Computed values

optB88-vdW run on ordered Ge0.5Si0.5O2 in C2221 finished: me* = 0.53 m_e
revPBE+D3(BJ) run on rock-salt CaO in Fm-3m finished: me* = 0.57 m_e; vs experiment: CaO (phase not stated): electron mass 0.5 m_e (700 K, Hall mobility)
LAK run on SnS2, ultrathin sheet finished: me* = 0.37 m_e
rev-vdW-DF2 run on B1 PbS, uniaxial strain ∥ [001]: +0.8% finished: me* = 0.15 m_e; vs experiment: unstrained PbS (halite, Fm-3m): electron mass 0.16 m_e (density-of-states)
vdW-DF run on ScInAlGaO6 in R3 finished: me* = 0.36 m_e
PBE run on ordered Hf0.75Zr0.25O2 in P-4m2, ε_biax = +2% in the (100) plane (remark: doubtful) finished: me* = 1.15 m_e
PBEsol run on Na3BaLuSe4 in P-43m, +1% uniaxial strain along [001] finished: me* = 0.30 m_e
r2SCAN+rVV10 run on InSbSe2Te in R3m finished: me* = 0.21 m_e
PBEsol run on K2Zn6O7 in P42/mnm finished: me* = 0.22 m_e
PBE+D3(BJ) run on WMoS3Se in P3m1, -3% uniaxial strain along [1-100] (remark: doubtful) finished: me* = 0.63 m_e
TPSS run on MgHF in F-43m (remark: doubtful) finished: me* = 0.48 m_e
SCAN run on TiSiO4 in F-43m finished: me* = 4.01 m_e